formula; space group; case; method; remark; result
La4 S4 Se1 Te1; C2/m, monoclinic; -; HISS; -; CBM effective mass 0.56 mₑ
anti-ThCr2Si2-type La2BiO2; -; +0.8% biaxial strain in the (001) plane; HSE06 hybrid DFT; -; lowest q = 0 optical phonon frequency ν_opt (minus sign if imaginary) 55.08 cm-1
Al2 As7 Ga2 In3; R3m, rhombohedral; -; GGA-PBEsol; -; B0 63 GPa
Ba2 N1 Sb1 Zn1; P4/mmm, tetragonal; -; HSE06 hybrid DFT; doubtful; electronic DOS in a window of about ±0.2 eV centered on the Fermi energy 0.550 states/eV per atom
Au1 Ca1 P1; P6_3/mmc, hexagonal; -; r2SCAN meta-GGA; without LO-TO splitting; ω_max(Γ) 239 cm-1
Br1 H1 I1 La1; R3m, rhombohedral; -; rVV10; -; ΔHf -1.7 eV per atom
C1 Mn2; I4/mcm, tetragonal; -; PBEsol+SOC; -; "electronic DOS in a window of about ±0.2 eV centered on the Fermi energy 1.248 states/eV per atom; max. atomic spin moment ms 0.554 μ_B; highest atom-resolved orbital moment mL in absolute value 0.005 μ_B"
RbLiO2; P63/mmc; -; SevenNet-0 (machine-learned potential); -; "single-crystal elastic constant C44 19.17 GPa; Poisson's ratio (Voigt–Reuss–Hill average) 0.309; aggregate compressional wave velocity VP 5.013 km s⁻¹; speed of sound (shear waves, polycrystal) 2.637 km s⁻¹; Debye temperature from elastic constants 363.1 K"